| Crystal | Space group | Case | Method | Remark | Work function [eV] |
|---|---|---|---|---|---|
| monoclinic Nb6Mo (100) surface | C2/m | 5.1 Å thick | DFT (LDA) | - | 3.8 |
| Y3GeTe2 | P-3m1 | (11-20) surface, 8.5 Å film | DFT (PBEsol) | - | 3.5 |
| rhombohedral InCrO2 (11-20) surface | R-3m | 4.5 Å thick | DFT (LDA) | - | 3.9 |
| tetragonal Sc4TiIr5 (110) surface | P4/mmm | 8.7 Å thick | DFT (PBEsol) | - | 4.3 |
| RuIr8 | - | slab cut parallel to the (110) plane, parent-cubic {100} orientation, thickness of about 12 Å, with replacement of the outermost iridium by nickel | hybrid DFT (HSE06) | - | 4.7 |
| WAl | - | slab cut parallel to the (001) plane, parent-cubic {100} orientation, thickness of about 12 Å, with replacement of the outermost aluminum by silicon | mTASK | - | 4.2 |
| tetragonal BaZnIn3 (100) surface | I4mm | 9.4 Å thick | PBEsol+D3(BJ) | - | 3.6 |
| AgCu7 | - | slab cut parallel to the (100) plane, ~7 Å thick, outermost Ag replaced by Ni | hybrid DFT (HSE06) | - | 4.3 |
| SrRuGa | - | (101) film, about 8 Å thick (on the ordered crystal's own axes), with Sn for the outermost Ga | hybrid DFT (HSE06) | doubtful: this k-mesh is coarse for a metal | 4.0 |
| NbInS2 | - | slab cut parallel to the (11-20) plane, approximately 8 Å thick | vdW-DF3-opt1 | - | 4.3 |
| tetragonal Fe4Pd5 (110) surface | I4/mmm | 11.3 Å thick | DFT (PBEsol) | - | 4.7 |
| UBN | Cmcm | (100) surface, 5.3 Å film | r2SCAN+SOC | - | 3.5 |